[r2SCAN] cobalt at a coherent Σ3 (111)[11̄0] twin boundary in face-centered cubic iridium, solute in place of Ir, solute density per area 1.3 nm⁻²: nearest-neighbor Co-Ir distance (shortest) = 2.70 Å, net atomic charge of the Co solute from Bader analysis = 0.60 e, solute-induced expansion normal to the boundary (relative to the clean boundary) = -0.02 Å, Co solute magnetic moment = 2.04 μB